{"compound": "chalcopyrite magnesium silicon diphosphide", "method": "LDA", "electron effective mass [m_0]": 0.34}